Calculated properties

r2SCAN+rVV10//rev-vdW-DF2 predicts that CrB-type NbB (remark: not checked against measurements) has a harmonic formation free energy at 200 °C of -0.850 eV/atom, a harmonic formation free energy at 300 °C of -0.845 eV/atom and a harmonic formation free energy at 400 °C of -0.841 eV/atom. r²SCAN predicts that interstitial C next to interstitial H in 4H-SiC (P63mc) (4H polytype, charge -1, C1 symmetry, local vibrational mode: the 6th highest of 7 found about its light atoms, mostly of atoms other than the defect's H and C, in a phonon gap) (remark: further local modes may be missing) has a fraction of the mode's kinetic energy on a nearby C atom of 0.37, a kinetic energy fraction of the mode localized on a Si neighbor at 1.84 Å from the defect C of 0.14, a fraction of the mode's kinetic energy localized on the defect's C atom of 0.07, a squared amplitude of the mode's normalized mass-weighted eigenvector on one C atom 1.46 Å from the defect's C of 0.06, a kinetic energy fraction of the mode localized on a Si neighbor at 1.73 Å from the defect C of 0.04 and a fraction of the mode's kinetic energy on a nearby Si atom of 0.02. rev-vdW-DF2//r2SCAN+rVV10 gives the reaction Cl* + H* → HCl(g) (recombinative desorption) with one atom from each of two neighbouring top atoms that aren't dimerised (GeH-Cl and GeH-H) on otherwise H-covered Si(001)-2×1, with its top three layers of Ge (2.36 nm² supercell) (remark: not checked against measurements) an overall reaction energy, products separated of 0.44 eV, a surface reaction energy excluding product desorption of 0.30 eV and an energy of desorption of the gaseous product of 0.14 eV. r²SCAN predicts that the point defect Co_B in c-BN has a m_loc(Co), q = -1, PAW-sphere projection of 2.25 μ_B. r2SCAN with semicore states gives an O atom (bonded to 1 In, 1 Ga and 1 Zn at 1.87 to 2.10 Å) in low-density amorphous structure of InGaZnO₄ at 5.24 grams per cubic centimetre (defect-free, melt-quenched sample 4) (remark: such values missed their lab check; a learned potential made the glass) a ¹⁷O quadrupole coupling C_Q (eQV_zz/h) of 4.28 MHz. RPBE predicts that O at the (10-12)[1-210] symmetric tilt grain boundary in hcp Ti (one solute atom per 0.81 nm²) (remark: only its sign in r2SCAN was checked against measurements; the host has moments that may be an artifact) has a Rice-Wang embrittlement energy per solute atom, signed negative for embrittlers and positive for cohesion enhancers, solute not redistributed after cleavage of 0.20 eV. r2SCAN+rVV10//rev-vdW-DF2 predicts that the reaction CH3NC(CH3)NCH2O* → CH3NC(CH3)NCHO* + H* on Cu(111) (remark: the same calculation in rev-vdW-DF2 missed its lab check) has an ETS − EIS, with the adsorbed reactant as initial state of 0.88 eV. r2SCAN+rVV10 gives SiMe3(NEt2) adsorbed on β-Si3N4(0001) with 6.0 NH2 and 6.0 NH per nm² (molecular adsorption, coverage 0.67 nm⁻²) a net QTAIM charge of the adsorbate of 0.00 e and an adsorption-induced vacuum level shift of 0.00 eV. r2SCAN+rVV10 gives RuCp2 adsorbed on hydroxylated monoclinic ZrO2(-111), with 4.5 bridging OH per nm² (molecular adsorption, coverage 0.75 nm⁻²) (remark: not checked against measurements) an adsorption energy (negative if bound) of -0.86 eV. ωB97X-D3(BJ) predicts that gaseous SnCl(OH)⁺ (doublet, cation of: chloro(hydroxo)tin) has a zero-point energy of 0.378 eV. B2GP-PLYP-D3(BJ)//ωB97X-D3(BJ) gives the gas-phase ion-pair formation e⁻ + La(NH2)3 → La(NH2)2⁺ + NH2⁻ + e⁻ (remark: not checked against measurements) a thermodynamic threshold (T = 0 K) of 8.22 eV. PBEsol on rescaled r2SCAN geometries predicts that a freestanding 0.8-nm-thick (0001)-oriented thin film of Mo1 P1 (#187) (5 atomic layers, Mo-terminated on both sides, ordered N adlayer of 5.5 atoms/nm² on the top surface, T = 300 K, transport along [1-100]) (remark: not checked against measurements) has a Sharvin conductance per width GSh/W at a Fermi-level offset of -0.2 eV of 6.30 G₀/nm, a Sharvin conductance per width GSh/W at a Fermi-level offset of -0.1 eV of 5.59 G₀/nm, a Sharvin conductance per width GSh/W at a Fermi-level offset of +0.1 eV of 5.16 G₀/nm and a Sharvin conductance per width GSh/W at a Fermi-level offset of +0.2 eV of 5.45 G₀/nm. r2SCAN+rVV10//rev-vdW-DF2 predicts that IrCl(CO)3 adsorbed on Ir(111) (remark: the same calculation in rev-vdW-DF2 missed its lab check on binding energies) has a harmonic free energy of adsorption at 10 Pa and 200 °C of -2.52 eV, a harmonic free energy of adsorption at 10 Pa and 300 °C of -2.23 eV and a harmonic free energy of adsorption at 10 Pa and 400 °C of -1.95 eV. rev-vdW-DF2//r2SCAN+rVV10 predicts that CoCp2 adsorbed on bare anatase TiO2(101) (molecular adsorption, coverage 0.86 nm⁻²) (remark: not checked against measurements; the gap nearly closes, so it's sensitive to the cell and method) has an adsorption energy (negative if bound) of -1.24 eV. PBEsol + Landauer transport predicts that the Σ99 (7 7 10)[1-10] symmetric tilt grain boundary in bcc Mo (remark: the same calculation in r2SCAN missed its lab check) has an area-specific resistance of 0.724 fΩ m², a mean electron reflection probability of 47.4 % and a Landauer conductance per unit area of 0.6553 ×10¹⁵ S/m². r2SCAN+rVV10 predicts that the reaction Si-O + HCl → Si-Cl + H-O of one molecule with one Si-O bond in methylated silica glass (SiCOH) with three Si atoms for every two methyl groups (simulation cell Si₂₇C₁₈O₄₅H₅₄) (one site picked for a low-lying TS, d(Si–O) = 1.63 Å, ∠Si–O–Si = 140°, attacked Si bound to 3 O + 1 C, leaving O to 2 Si) (remark: barely checked against measurements; the glass is a bond-switching model; probably about 0.2 eV too low, to judge by coupled cluster on molecules) has an energy of the activated complex relative to the free gas and the bare glass of 0.80 eV and a ΔE‡ relative to the molecule's lowest minimum beside the bond of 1.19 eV. rev-vdW-DF2//r2SCAN+rVV10 predicts that the reaction 1/2 Cl2(g) → Cl(surface) on initially bare InP(110), after adsorbing 16.3 Cl per nm² (1.47 nm² cell) (remark: r2SCAN+rVV10 missed its lab check on metals; a rebuilt layer, which a real surface needn't reach) has a mean ΔE_rxn from zero up to this coverage of -1.46 eV and an incremental reaction energy, averaged from 12.2 per nm² up to this coverage of -1.09 eV. r2SCAN-D4//ωB97X-D3(BJ) predicts that the gas-phase ion-pair formation e⁻ + ZnMe(NEtMe) → Zn(NEtMe)⁺ + CH3⁻ + e⁻ (remark: not checked against measurements) has a thermodynamic threshold (T = 0 K) of 10.23 eV. ωB97M-V/C-PCM//B3LYP-D4 gives Si–N bond cleavage in SiH(NH₂)₂–NHSiH₃ (cluster model of H-rich nitride or polysilazane) by HF in aqueous solution (microsolvated by 3 extra waters, 1 mol/L etchant, associative route) (remark: this method missed its lab check) a ΔG(INT4) vs. separated reactants (adduct, 25 °C) of -14.3 kJ/mol, a Gibbs energy of the fifth transition state relative to the separated reactants (Si-N breaks and H transfer, 25 °C) of -3.4 kJ/mol and a free energy of the product complex with respect to the isolated reactants at 25 °C of -85.9 kJ/mol. harmonic transition-state theory on r2SCAN+rVV10//rev-vdW-DF2 predicts that the reaction SiH3N(CH3)2* → N(CH3)2* + SiH3* on Si-terminated IrSi(011) (axes b < a < c) precovered with 3.8 PF3 per nm² (supercell area of 1.57 nm²) (remark: the same calculation in rev-vdW-DF2 missed its lab check on clean surfaces' barriers; only an estimate, as no saddle converged; may be too fast, as any rise to the separated fragments isn't counted) has a log10(kf/s⁻¹) at 200 °C of -3.8, a log10(kf/s⁻¹) at 300 °C of -0.8, a log10(kf/s⁻¹) at 400 °C of 1.3 and a common logarithm of the reaction probability per surface collision from the gas phase at 300 °C, layer blocking not included of -12.6. PBE0-D3(BJ)//ωB97X-D3(BJ) predicts that the gas-phase dissociation GeCl3(NHtBu) → GeCl2(NHtBu) + Cl (remark: not checked against measurements) has a BDE(0 K) of 3.77 eV. r2SCAN+rVV10 on r2SCAN geometries gives Mo interstitial in a-Si₂N₂O (charge state 0, averaged over the lowest-energy site in each cell) (remark: not checked against measurements; a learned potential made the glass; the guest binds to a flaw of the glass in some cells; the glass settled further in some cells) a heat of solution relative to bulk Mo of 2.54 eV and a solution energy with a gas-phase Mo atom as reference of -3.44 eV. optB86b-vdW on r2SCAN geometries gives the point defect Pt_Si in Si2 Ti1 (#70) (remark: not checked against measurements) a solution energy of Pt relative to bulk Pt and bulk Si of 0.68 eV. r²SCAN gives the molecular O₂ interstitial defect in a-In₂O₃ (cavity-adjacent position occupied in the 0 charge state by spin-triplet O₂, both O atoms uncoordinated by metal) (remark: a learned potential made the glass; not checked against measurements, and a related check on crystals missed; one site in one model) a (0/2-) charge transition level below the CBM of 0.33 eV, a (0/-) charge transition level below the CBM of 0.48 eV and a (-/2-) charge transition level below the CBM of 0.18 eV.